Simulation summary

When a (110) slab of intermetallic Ti3TaNb (C2/m, no. 12) (d_slab = 9.6 Å) is calculated with HISS, the calculated band gap Eg is 0.00 eV.
When a (10-10) slab of strontium gold silicide SrAu6Si (R-3m, no. 166) (d_slab = 9.7 Å) is calculated with HSE, the calculated band gap Eg is 0.00 eV.